Calculated properties

1. reactant-side complex (gas-phase ligand exchange, ScBr3 + SiF4 → ScBr2F + SiBrF3), spin singlet: ωB97X-D3(BJ) Si-Br distance (bond that the reaction forms) 3.61 Å, Si-Br Mayer bond order (bond that the reaction forms) 0.04
2. the transition state of the gas-phase protolysis SiBr3OH + H2O → SiBr2(OH)2 + HBr, singlet path: ωB97X-D3(BJ) Si-Br distance (breaking bond) 2.75 Å, Si-Br Mayer bond order (breaking bond) 0.50, H-O distance (breaking bond) 1.03 Å, H-O Mayer bond order (breaking bond) 0.73, Si-O distance (forming bond) 1.80 Å, Si-O Mayer bond order (forming bond) 0.83
3. the reactant complex of the gas-phase ligand exchange ScBr3 + SiCl4 → ScBr2Cl + SiBrCl3, singlet: ωB97X-D3(BJ) Si-Br distance (bond that the reaction forms) 4.00 Å, Si-Br Mayer bond order (bond that the reaction forms) 0.00
4. gas-phase silylation reaction SiBr4 + Si2Cl6 → SiBr3SiCl3 + SiBrCl3: ωB97X-D3(BJ) Si-Br distance (reacting bond in the first reactant) 2.18 Å, Si-Br Mayer bond order (reacting bond in the first reactant) 1.26, Hirshfeld charge on the Si in the first reactant 0.25 e, Si-Si distance (reacting bond in the second reactant) 2.31 Å, Si-Si Mayer bond order (reacting bond in the second reactant) 0.90, Hirshfeld charge on the Si at the reaction site in the second reactant 0.24 e
5. gas-phase ligand-exchange TS for TiHBr3 + SiH4 → TiH2Br2 + SiH3Br, on the S = 0 spin surface: ωB97X-D3(BJ) Si-Br distance (forming bond) 2.52 Å, Si-Br Mayer bond order (forming bond) 0.59